Simulation summary

r²SCAN+rVV10 gives CsHo2Ag3Te5 (space group Cmcm) (at 300 K) a lattice thermal conductivity along the a axis within a single 100 nm grain of 0.73 W/(m·K), a κL along b in a single 100 nm grain of 0.43 W/(m·K) and an intragrain lattice thermal conductivity along c for a grain size of 100 nm of 0.55 W/(m·K).

r²SCAN+U gives MnSc2CrO6 (space group P21/c) (at 300 K) a lattice thermal conductivity along the a axis within a single 100 nm grain of 5.5 W/(m·K), a κL along b in a single 100 nm grain of 6.4 W/(m·K) and an intragrain lattice thermal conductivity along c for a grain size of 100 nm of 4.2 W/(m·K).

r2SCAN gives Lu(SeO₃)Cl (space group Pnma, No. 62) (at 600 K) a lattice thermal conductivity along the a axis within a single 100 nm grain of 0.62 W/(m·K), a κL along b in a single 100 nm grain of 1.7 W/(m·K) and an intragrain lattice thermal conductivity along c for a grain size of 100 nm of 1.1 W/(m·K).

r2SCAN predicts that La2Hf2O5Se2 (space group I4/mmm) (at 300 K) has a lattice thermal conductivity along the a axis within a single 100 nm grain of 6.8 W/(m·K), a κL along b in a single 100 nm grain of 6.8 W/(m·K) and an intragrain lattice thermal conductivity along c for a grain size of 100 nm of 1.5 W/(m·K).